Simulation summary

According to PBEsol, Zn at the Σ13 (320)[001] symmetric tilt grain boundary in fcc Cu (1.45 solute atoms per nm²) (remark: the same calculation in r2SCAN missed its lab check) has a solute segregation energy from its most stable site in bulk Cu to the most favourable segregation site (negative for exothermic segregation) of -0.19 eV.
At the r²SCAN level, an H atom (of a hydroxyl; nearest O at 0.992 and 1.68 Å; its O has Zn at 2.04 Å (which has 4 O), In at 2.10 Å (4 O)) at interstitial H (charge -1; as a hydroxyl; nearest metals Zn at 2.6 Å, Ga at 2.7 Å, In at 2.7 Å, Zn at 2.8 Å and Ga at 2.8 Å) in amorphous InGaZnO4 (remark: such values missed their lab check, which had only other elements; a learned potential made the glass; metals trap two of the electrons, and in HSE06 such forms are almost never as stable as charge +1) shows a C_Q (e²qQ/h) of ²H of 0.209 MHz and a quadrupolar asymmetry of 0.06.
At the rev-vdW-DF2 level, CH3N(CH2)CH3 adsorbed on Ni(111) shows a q_ads (Bader) of -0.13 e, a ΔΦ upon adsorption (1 adsorbate per 0.85 nm²) of -1.36 eV and a highest-frequency harmonic mode of the adsorbate of 3027 cm⁻¹.
At the r2SCAN+rVV10 with HSE06 band edges level, As on Se's site in Ge4Se3S [P-1] (an ordered alloy, on the 2i site with 3 Ge neighbours at a mean 2.57 Å, with the pure elements as reservoirs) (remark: not checked against measurements) shows an E_form (E_F at midgap) of 0.86 eV and a most stable charge state with the Fermi level at midgap of -1 e.
According to HSE06, an oxygen-vacancy complex in diamond (C) (charge -1, spin 3/2, about Cs symmetry, nucleus: C with 4 C at 1.53 to 1.55 Å, 2.35 Å from the atom with the most spin) (remark: the ground state is unsure) has a ¹³C hyperfine tensor eigenvalue with the smallest absolute value of 11.0 MHz, a ¹³C hyperfine tensor eigenvalue with the second-largest absolute value of 11.2 MHz, a ¹³C hyperfine tensor eigenvalue with the largest absolute value of 14.8 MHz and a core-polarization contribution to the ¹³C isotropic hyperfine coupling constant of -0.97 MHz.
According to r2SCAN+rVV10, a 4-layer stack of BN in Ab Ca Ab Bc stacking (sites lettered from the bottom, anions in capitals) (remark: not checked against measurements) has an E_VBM − E_vac (top-side vacuum, k at 0.95 of Γ→K) of -5.895 eV, a contribution of layer 1 from the bottom to the valence band maximum of 14 %, a contribution of layer 2 from the bottom to the valence band maximum of 78 %, a contribution of layer 3 from the bottom to the valence band maximum of 8 %, a contribution of layer 4 from the bottom to the valence band maximum of 0.00 % and an E_CBM at M w.r.t. the vacuum above the top surface of -1.029 eV.
At the HSE06 level, a defect pair of a carbon self-interstitial and an interstitial nitrogen atom in 4H-SiC [P6_3mc] (4H polytype, charge 0, spin 1/2, about C1 symmetry, nucleus: C with 2 C at 1.43 to 1.50 Å and 1 Si at 1.72 Å, part of the defect and with the most spin) (remark: this charge is never the stable one) shows a ¹³C Fermi contact term a of 55.5 MHz, a dipolar part of the ¹³C hyperfine interaction, (A∥ − A_iso)/2 of 50.6 MHz, a spin density integrated over the atom's Voronoi cell of 0.505 electrons, a site-projected net spin of s character (PAW sphere) of 0.017 electrons and a p-projected spin magnetization within the atom's PAW sphere of 0.275 electrons.
According to RPBE on r2SCAN geometries, interstitial Na in NiSi [Pnma] (remark: not checked against measurements; it pushes an atom of Ni off its site) has a dissolution energy of Na, referenced to bulk Na of 3.92 eV.
According to HSE06-D3(BJ)//r2SCAN+rVV10, the reaction O-[C5H13O2Si]* + Hf(NMe2)4 → O-Hf(NMe2)3* + [C5H13O2Si]NMe2 (Hf(NMe2)4 = tetrakis(dimethylamido)hafnium) at a full inhibitor layer of trimethoxy(propyl)silane (bound by Si(nPr)(OMe)3 + H* → SiC5H13O2* + CH4O; 1.6 per nm²) on a-Ta2O5 slab with 4.7 surface OH per nm² (lateral cell area: 1.27 nm²) (remark: not checked against measurements; an unconfirmed saddle; one patch of a glass that a learned potential made; the slab has a lower form) has an apparent activation energy relative to the separated reactants of 1.03 eV and a reaction barrier from the adsorbed state of 2.02 eV.
According to r2SCAN+rVV10//rev-vdW-DF2, CH3C(O)2CHC(CH3)O* → acac* + O* on the Ir(211) surface (acac: acetylacetonate) (remark: not checked against measurements) has a reaction energy E_rxn, non-interacting separate adsorbates of -1.24 eV.
According to HSE06-D3(BJ)//r2SCAN+rVV10 with a ωB97M-V cluster correction, the reaction Si3H8(g) → Si3H7* + H* (dissociative adsorption) at the two atoms of one dimer (bare Si and bare Si) on otherwise H-covered Si(001)-2×1 (2.36 nm² cell) (remark: r2SCAN+rVV10 missed its lab check on barriers) has a reaction barrier with respect to the adsorbed initial state of 0.19 eV, an energy of the transition state with respect to the infinitely separated reactants of -0.57 eV, a ΔE‡_rev of 2.21 eV and a maximum cumulative rise in energy from any state to a later one on the reaction profile, net of any dips of 0.19 eV.
According to r²SCAN, wurtzite GaN, 180° domain wall, (21-30) wall plane (kinked IDB*, kink spacing 2½ cells, migrating by kink motion, +4% biaxial strain perpendicular to the polar axis) (remark: not checked against measurements) has an E_DW of 286.2 mJ/m², a Peierls energy barrier for one-step translation of the whole domain wall of 158.8 mJ/m² and a difference in polarization between the domains on either side of the wall of 240.2 μC/cm².
According to ωB97M(2)//PBE0-D3(BJ), the gas-phase reaction Sn(iPr)(NMe2)3 → SnH(NMe2)3 + propene (remark: not checked against measurements) has an enthalpy of activation at 298 K (one step) of 303.5 kJ mol⁻¹.
According to PBEsol ΔSCF on r2SCAN geometries, Sc on Al's site in wurtzite AlN [P63mc] (charge 0, atom: Al with 4 N at 1.89 to 1.93 Å, 4.9 Å from the defect) (remark: such values missed their lab check, which had only other elements) has an Al 2p XPS chemical shift relative to the defect-free host of 0.15 eV.
According to r2SCAN + SOC + Boltzmann transport with a constant mean free path, Ca3Rh8B6 [Fmmm] (crystal structure from r²SCAN, cell edges a, b, c in order of increasing length) (remark: the same calculation in r2SCAN missed its lab check) has an apparent carrier density 1/(e·abs(⟨R_H⟩)) at 295 K of 1.77 ×10²² cm⁻³ and a 295 K Hall mobility per nm of MFP of 1.63 cm² V⁻¹ s⁻¹.
At the r2SCAN+rVV10 level, an inhibitor layer of butanethiol (bound by BuSH → C4H9S* + H*) on bare TiSi2(001) in the C54 phase (lateral cell area: 1.57 nm²) (remark: this method missed its lab check on layers' densities and losses; the slab has a lower form) shows a stepwise reaction energy per added molecule for a coverage increase from 0 to 0.6 molecules/nm² of -2.12 eV, a stepwise reaction energy per added molecule for a coverage increase from 0.6 to 1.3 molecules/nm² of -2.22 eV, a stepwise reaction energy per added molecule for a coverage increase from 1.3 to 1.9 molecules/nm² of -2.19 eV, a stepwise reaction energy per added molecule for a coverage increase from 1.9 to 2.6 molecules/nm² of -2.01 eV, a stepwise reaction energy per added molecule for a coverage increase from 2.6 to 3.2 molecules/nm² of -1.77 eV and a stepwise reaction energy per added molecule for a coverage increase from 3.2 to 3.8 molecules/nm² of -1.86 eV.